Calculated properties

## As₂Hg in P4₃2₁2, tetragonal
AMSET without the carriers' screening of phonons (r2SCAN's bands fitted to HSE06's, with spin-orbit coupling) results
AMSET thermopower at n = 10¹⁹ cm⁻³ and T = 900 K: -352 μV K⁻¹
1/τ_POP (electrons, pure crystal, 900 K): 65.1 per ps

## IMoS in F4̄3m, cubic, temperature: 900, bands: hse06, carriers: electrons, doping: 19
AMSET without the carriers' screening of phonons (r2SCAN's bands fitted to HSE06's, with spin-orbit coupling) results
AMSET thermopower at n = 10¹⁹ cm⁻³ and T = 900 K: -470 μV K⁻¹
(S²σ)_max (n-type, T = 900 K, AMSET): 23.8 μW/(cm K²)
AMSET power factor at 900 K and optimal electron doping along the most favourable axis: 23.8 μW/(cm K²)
n-type power factor anisotropy at 900 K (AMSET, best-axis peak over worst-axis value at the same doping): 1.0
peak n-type ZT at 900 K with an assumed lattice thermal conductivity: 1.49